We ran r2SCAN meta-GGA on W impurity at the Ni site of the NiSi(001)/Si(001) heterointerface (1.12×10¹⁴ atoms/cm²) (remark: a lone dopant may differ; an idealized interface; this method failed its lab check) and found that its shift of the electron barrier (doped less clean) is -0.07 eV.
When phosphorus replacing germanium at the interface between NiGe(212) and Ge(001) (1.55×10¹⁴ atoms/cm²) is calculated with r2SCAN meta-GGA (remark: the Fermi level reaches a band edge; an idealized interface; this method failed its lab check), the shift of the electron barrier (doped less clean) is -0.01 eV.